Simulation summary

[mBJ] corundum-type In2O3 (R-3c): average electron effective mass = 0.28 m₀ [observed: In2O3 (Ia-3): electron mass = 0.3 m_e (density-of-states)]
[HSE06+D3(BJ)] ordered SnTe0.25S1.75 (P3m1), +3% biaxial strain in the (0001) plane: average electron effective mass = 0.46 m₀
[GGA-PBEsol] BiLuH2O2S2 (Pm), on the lattice of YLuH2O2S2: average electron effective mass = 0.41 m₀
[PBEsol+D3(BJ)] AlKSe2 (I4/mcm), -1.2% biaxial strain in the (001) plane: average electron effective mass = 0.36 m₀
[r²SCAN] ramsdellite TiO2 (Pnma): average electron effective mass = 2.63 m₀ [observed: TiO2 (anatase, I41/amd): electron mass = 1 m_e (smallest effective mass, slightly oxygen-deficient)]
[rVV10] O (P4_2/mnm): average electron effective mass = 1.75 m₀
[rev-vdW-DF2] SnS2 (R-3m), at 1 GPa: average electron effective mass = 0.39 m₀
[rVV10] C6H4ClNO (P21), at 0.5 GPa (remark: doubtful: it relaxed to a cell whose proportions differ from the given one's by over 8%): average electron effective mass = 2.96 m₀
[HSE] ordered Cd0.75Hg0.25Te (Fmm2), +0.75% uniaxial strain along [110]: average electron effective mass = 0.07 m₀
[GLLB-SC] TiZnO3 (I4/mcm): average electron effective mass = 0.36 m₀
[vdW-DF] ordered Sn0.75Si0.25O2 (I-42m): average electron effective mass = 0.09 m₀
[SCAN+rVV10] In3LiSb2Te2 (P-4m2): average electron effective mass = 0.05 m₀